First-principles data

compound  case  method  remark  result
In-Ga-Zn oxide (amorphous, 5:1:6 metal atomic ratio)  Zn atom (bonded to 4 O; 3.93 Å from the defect) at interstitial H (charge +1; as a hydroxyl; nearest metals Zn at 2.3 Å, In at 2.4 Å, In at 2.5 Å, Zn at 2.6 Å and In at 3.0 Å)  HSE06 on r2SCAN geometries  such values missed their lab check; a learned potential made the glass  ⁶⁷Zn NMR quadrupolar coupling parameter C_Q 25.1 MHz
InGaZnO4 in a low-density amorphous state at 5.24 g/cm³  Zn atom (bonded to 4 O at 1.87 to 2.24 Å), pristine, quenched model 1  HSE06 on r2SCAN geometries  such values missed their lab check; a learned potential made the glass  ⁶⁷Zn NMR quadrupolar coupling parameter C_Q 30.3 MHz
amorphous In-Ga-Zn oxide (In:Ga:Zn = 1:1:4)  Zn atom (bonded to 4 O; 3.38 Å from the defect) at an O vacancy (charge +2; the missing O was bonded to 1 In, 1 Ga and 1 Zn; nearest metals In at 2.2 Å, Zn at 2.3 Å, Ga at 2.8 Å, Zn at 3.1 Å and Zn at 3.4 Å)  r2SCAN  such values missed their lab check; a learned potential made the glass  ⁶⁷Zn NMR quadrupolar coupling parameter C_Q -11.9 MHz; EFG asymmetry parameter η 0.72
In-Zn-O in the amorphous phase (In:Zn at. ratio 1:1)  Zn atom (bonded to 4 O; 3.70 Å from the defect) at interstitial H (charge +1; as a hydroxyl; nearest metals Zn at 2.5 Å, Zn at 2.6 Å, Zn at 2.6 Å, Zn at 2.7 Å and Zn at 2.7 Å)  r2SCAN  such values missed their lab check; a learned potential made the glass; the structure isn't a minimum in HSE06; includes a lasting rearrangement of the glass  ⁶⁷Zn NMR quadrupolar coupling parameter C_Q -31.6 MHz; EFG asymmetry parameter η 0.48